Simulation summary

crystal, space group, system, functional, result
Sr4RhAg3, Pmm2, -, DFT (r2SCAN), Im ε_inter at ħω = 3 eV 6.2; Im ε_inter at ħω = 5 eV 2.6
CsAuPuSe3, Cmcm, -, r2SCAN+rVV10, closest Au–Se contact distance 2.54 Å; closest Pu–Se contact distance 2.84 Å; closest Cs–Se contact distance 3.60 Å
Ba4SrRu3O12, P6_3mc, 99Ru Mössbauer spectrum, DFT (r2SCAN), mean isomer shift δ with respect to metallic ruthenium -0.04 mm/s
C10H6Cl6N2Zn, P-4b2, -, hybrid DFT (HSE06), calculated E_gap 4.3 eV
K4Zn3PdF12, Im-3m, -, DFT (r2SCAN), closest Zn–F contact distance 1.97 Å; closest Pd–F contact distance 2.14 Å; closest K–F contact distance 2.90 Å
ScMg2Sn2, Cmcm, -, DFT (r2SCAN), unscreened Drude plasma frequency ħω_p 4.28 eV; minimum unscreened ħω_p over polarizations 3.52 eV; lowest plasmon excitation energy 13.48 eV; localised surface plasmon Q factor (−ε1/ε2) for 633 nm light 0.26; solar absorptance of an opaque sample 33 %; luminous transmittance of a 10 nm thick film 16 %
InSb(P2O7)2, Pna2_1, -, r2SCAN with spin–orbit coupling, spin splitting of the valence band 0.00 meV; spin-splitting energy ΔE (CB) 0.00 meV
Mg3Pd5, Cmmm, -, DFT (r2SCAN), bulk modulus B0 123 GPa